## germanium (dopant: gallium, concentration: 10^20.01 atoms/cm³, growth temperature: 840 °C)
HSE (25% exact exchange in Si, 33% in Ge) defect energies with mass action results
remark: in holes, at the solubility limit
doping limit in cm⁻³ (log10): 20.67

## GeI2 (R-3)
r²SCAN+D4 results
crystal density: 4.86 g/cm3
E_compound − E_competing phases: 42 meV atom⁻¹